r2SCAN+rVV10 predicts that wurtzite Zn0.67Mg0.33O doped with In (12.5% of cation sites), charge-compensated by cation vacancies (6.25% of cation sites) (unstressed, one Zn23Mg16In6O48 SQS, +P to −P along the lowest unconstrained path located, 48 f.u. switched) has a transition-state cell volume normalized per cation site of 23.51 Å3, a c/a ratio at the transition state of 1.376 and a calculated electronic band gap (at the transition state) of 1.64 eV. r2SCAN+rVV10 predicts that polar orthorhombic (Pca21) HfO2 with Ba on 3.12% of the cation sites and W on 3.12% of the cation sites (unstressed, one Hf30BaWO64 SQS, +P to −P along the lowest unconstrained path located, 32 f.u. switched) has a transition-state cell volume normalized per cation site of 33.77 Å3 and a calculated electronic band gap (at the transition state) of 3.25 eV. r2SCAN+rVV10 gives polar orthorhombic (Pca21) Hf0.75Zr0.25O2 with Y on 12.5% of the cation sites and compensating vacancies on 3.12% of the O sites (stress-free, one quasi-random Hf21Zr7Y4O62 cell, uniform polarization reversal with the polar and spacer layers swapping roles) a transition-state cell volume normalized per cation site of 34.08 Å3 and a calculated electronic band gap (at the transition state) of 4.29 eV. r2SCAN+rVV10 predicts that polar orthorhombic (Pca21) ZrO2 with Sc on 3.12% of the cation sites and V on 3.12% of the cation sites (stress-free cell, one SQS of composition Zr30ScVO64, uniform +P to -P reversal, polar ↔ spacer layers) has a transition-state cell volume normalized per cation site of 33.91 Å3 and a calculated electronic band gap (at the transition state) of 2.45 eV. r2SCAN+rVV10 gives AlN:Y (layered hexagonal, planarity enforced, 25% of cation sites, adjacent (0001) planes filled sequentially) (Al36Y12N48 cell at its equilibrium lattice parameters) a V/N_cation of 23.77 Å3 and a c-to-a ratio of 1.189. r2SCAN+rVV10 gives wurtzite Zn0.67Mg0.33O doped with Ga (8.33% of cation sites), charge-compensated by cation vacancies (4.17% of cation sites) (zero stress, single Zn26Mg16Ga4O48 SQS, homogeneous polarization switching via the nonpolar h-BN-like phase) a transition-state cell volume normalized per cation site of 22.72 Å3, a c/a ratio at the transition state of 1.424 and a calculated electronic band gap (at the transition state) of 1.89 eV. r2SCAN+rVV10 predicts that polar orthorhombic (Pca21) HfO2 with Y on 9.38% of the cation sites and V on 9.38% of the cation sites (stress-free, one quasi-random Hf26Y3V3O64 cell, lowest unconstrained path found for polarization reversal in 32 formula units) has a transition-state cell volume normalized per cation site of 33.88 Å3 and a calculated electronic band gap (at the transition state) of 2.34 eV. r2SCAN+rVV10 predicts that polar orthorhombic (Pca21) Hf0.5Zr0.5O2 with Er on 6.25% of the cation sites and compensating vacancies on 1.56% of the O sites ((001) film, 0% biaxial strain, one Hf15Zr15Er2O63 SQS, lowest-barrier unconstrained switching path found, 32 f.u.) (remark: 4f levels left out) has a transition-state cell volume normalized per cation site of 33.93 Å3 and a calculated electronic band gap (at the transition state) of 4.10 eV. r2SCAN+rVV10 gives Zn-Ti co-doped wurtzite Al0.75Sc0.25N with 8.33% Zn and 8.33% Ti on the cation sites (zero stress, single Al28Sc12Ti4Zn4N48 SQS, homogeneous polarization switching via the nonpolar h-BN-like phase) a transition-state cell volume normalized per cation site of 21.93 Å3, a c/a ratio at the transition state of 1.295 and a calculated electronic band gap (at the transition state) of 1.35 eV. r2SCAN+rVV10 predicts that polar orthorhombic (Pca21) Hf0.5Zr0.5O2 with Sr on 6.25% of the cation sites and compensating vacancies on 3.12% of the O sites ((111) layer under equibiaxial strain of -2%, one Hf15Zr15Sr2O62 special quasi-random cell, domain-wall-free switching through Pbcm with oxygen displaced across the cation layers) has a transition-state cell volume normalized per cation site of 32.94 Å3 and a calculated electronic band gap (at the transition state) of 4.01 eV. r2SCAN+rVV10 predicts that Hf,C-codoped wurtzite Al0.67Sc0.33N with 8.33% of the cation sites occupied by Hf and 8.33% of the anion sites by C (zero stress, single Al28Sc16Hf4C4N44 SQS, homogeneous polarization switching via the nonpolar h-BN-like phase) has a transition-state cell volume normalized per cation site of 22.83 Å3, a c/a ratio at the transition state of 1.263 and a calculated electronic band gap (at the transition state) of 0.94 eV. r2SCAN+rVV10 predicts that polar orthorhombic (Pca21) HfO2 with Sr on 6.25% of the cation sites and compensating vacancies on 3.12% of the O sites ((001) film at -2% biaxial strain, one quasi-random Hf30Sr2O62 cell, uniform polarization reversal with the polar and spacer layers swapping roles) has a transition-state cell volume normalized per cation site of 32.76 Å3 and a calculated electronic band gap (at the transition state) of 4.43 eV. r2SCAN+rVV10 predicts that polar orthorhombic (Pca21) HfO2 with Sc on 6.25% of the cation sites and compensating vacancies on 1.56% of the O sites ((111) film, +3% biaxial strain, one Hf30Sc2O63 SQS, lowest-barrier unconstrained switching path found, 32 f.u.) (remark: the saddle is unconfirmed) has a transition-state cell volume normalized per cation site of 33.81 Å3 and a calculated electronic band gap (at the transition state) of 4.38 eV. r2SCAN+rVV10 predicts that wurtzite ZnO with Be on 25% of the cation sites ((0001) film at 0% biaxial strain, one quasi-random Zn36Be12O48 cell, lowest unconstrained path found for polarization reversal in 48 formula units) has a transition-state cell volume normalized per cation site of 21.02 Å3, a c/a ratio at the transition state of 1.648 and a calculated electronic band gap (at the transition state) of 1.92 eV. r2SCAN+rVV10 gives antiferroelectric orthorhombic (Pbca) HfO2 doped with carbon at 3.12% of the anion sites and compensated by vacancies at 3.12% of the oxygen sites (Hf32C2O60 cell at its equilibrium lattice parameters) a V/N_cation of 33.10 Å3. r2SCAN+rVV10 gives tetragonal P42/nmc Hf0.5Zr0.5O2 with Ta substituting 12.5% of the cation sites and N substituting 6.25% of the anion sites (stress-free, Hf14Zr14Ta4O60N4 SQS supercell, one configuration) a V/N_cation of 33.32 Å3.